compound & space group & functional & result \\
\hline
ZnCu2Pt & Pmmn, #59 & r²SCAN & mean Bader charge on platinum atoms -0.84 e; mean Bader charge on copper atoms 0.17 e; mean Bader charge on zinc atoms 0.51 e \\
ZnIrMnTi & F-43m, #216 & r²SCAN & mean Bader charge on titanium atoms 1.37 e; mean Bader charge on manganese atoms 0.42 e; mean Bader charge on iridium atoms -1.88 e; mean Bader charge on zinc atoms 0.08 e \\
Ni4HoAs2 & P4_2/mnm, #136 & r²SCAN & mean Bader charge on holmium atoms 1.63 e; mean Bader charge on nickel atoms -0.05 e; mean Bader charge on arsenic atoms -0.72 e \\
Pd4ScBa2Sb3 & P-4m2, #115 & r²SCAN & mean Bader charge on barium atoms 1.25 e; mean Bader charge on scandium atoms 1.48 e; mean Bader charge on palladium atoms -0.80 e; mean Bader charge on antimony atoms -0.26 e \\
C13H11N3O5 & P21 & r2SCAN+rVV10 & mean Bader charge on carbon atoms 0.31 e; mean Bader charge on hydrogen atoms 0.17 e; mean Bader charge on oxygen atoms -0.84 e; mean Bader charge on nitrogen atoms -0.54 e \\
VHoB4 & Pbam, #55 & r²SCAN & mean Bader charge on holmium atoms 1.65 e; mean Bader charge on vanadium atoms 1.14 e; mean Bader charge on boron atoms -0.70 e \\
ZrNiIn2 & Cmcm & r²SCAN & mean Bader charge on zirconium atoms 1.39 e; mean Bader charge on nickel atoms -0.87 e; mean Bader charge on indium atoms -0.26 e \\
Ag2SmSi2 & I4/mmm, #139 & r²SCAN & mean Bader charge on samarium atoms 1.59 e; mean Bader charge on silver atoms -0.37 e; mean Bader charge on silicon atoms -0.43 e \\
Al3RhY10 & P6_3/mmc, #194 & r²SCAN & mean Bader charge on yttrium atoms 0.98 e; mean Bader charge on rhodium atoms -3.01 e; mean Bader charge on aluminum atoms -1.99 e \\
RbTl3Ce2Se6 & C2/m & r2SCAN+rVV10 & mean Bader charge on rubidium atoms 0.78 e; mean Bader charge on thallium atoms 0.56 e; mean Bader charge on cerium atoms 1.82 e; mean Bader charge on selenium atoms -1.02 e \\
La6Ag5 & Immm & r²SCAN & mean Bader charge on lanthanum atoms 1.20 e; mean Bader charge on silver atoms -1.44 e \\
Zn4P6N12Te & I-43m, #217 & r²SCAN & mean Bader charge on zinc atoms 1.11 e; mean Bader charge on phosphorus atoms 3.65 e; mean Bader charge on nitrogen atoms -2.14 e; mean Bader charge on tellurium atoms -0.64 e \\
Pd14MnSb & P4/mmm, #123 & r²SCAN & mean Bader charge on manganese atoms 0.98 e; mean Bader charge on palladium atoms -0.12 e; mean Bader charge on antimony atoms 0.75 e \\
C14 Zn2Ti & P6_3/mmc, #194 & r²SCAN & mean Bader charge on titanium atoms 1.11 e; mean Bader charge on zinc atoms -0.56 e \\
Pt2EuLa & Amm2, #38 & r²SCAN & mean Bader charge on lanthanum atoms 1.53 e; mean Bader charge on europium atoms 1.33 e; mean Bader charge on platinum atoms -1.43 e \\
AgCuPd2Mg4 & R-3m, #166 & r²SCAN & mean Bader charge on magnesium atoms 1.57 e; mean Bader charge on palladium atoms -1.92 e; mean Bader charge on copper atoms -1.20 e; mean Bader charge on silver atoms -1.26 e \\
IrAg2TlCl6 & R-3, #148 & r2SCAN+rVV10 & mean Bader charge on thallium atoms 0.75 e; mean Bader charge on silver atoms 0.59 e; mean Bader charge on iridium atoms 1.06 e; mean Bader charge on chlorine atoms -0.50 e \\
Nb8AuSe20 & C2/m, #12 & r2SCAN+rVV10 & mean Bader charge on gold atoms 0.04 e; mean Bader charge on niobium atoms 1.56 e; mean Bader charge on selenium atoms -0.62 e \\
MgSiAsP & I2_12_12_1, #24 & r²SCAN & mean Bader charge on magnesium atoms 1.61 e; mean Bader charge on silicon atoms 1.79 e; mean Bader charge on arsenic atoms -1.54 e; mean Bader charge on phosphorus atoms -1.86 e \\
Ho2SmCs3S6 & C2/m, #12 & r2SCAN+rVV10 & mean Bader charge on cesium atoms 0.79 e; mean Bader charge on samarium atoms 1.96 e; mean Bader charge on holmium atoms 1.98 e; mean Bader charge on sulfur atoms -1.38 e \\
PtMn2Ti3 & P4/mmm, #123 & r²SCAN & mean Bader charge on titanium atoms 1.27 e; mean Bader charge on manganese atoms -1.14 e; mean Bader charge on platinum atoms -1.52 e \\
LiCaPaF8 & I-4 & r²SCAN & mean Bader charge on lithium atoms 0.92 e; mean Bader charge on calcium atoms 1.71 e; mean Bader charge on protactinium atoms 3.32 e; mean Bader charge on fluorine atoms -0.74 e \\
AcTeCl & P4/nmm, #129 & r2SCAN+rVV10 & mean Bader charge on actinium atoms 2.05 e; mean Bader charge on tellurium atoms -1.24 e; mean Bader charge on chlorine atoms -0.80 e \\
MoGaO4 & I4_1md, #109 & r2SCAN+U & mean Bader charge on gallium atoms 2.05 e; mean Bader charge on molybdenum atoms 2.67 e; mean Bader charge on oxygen atoms -1.18 e \\